Simulation summary

According to r²SCAN, RhLaP (space group P63/mmc, #194) has a volume of 21 Å³ per atom.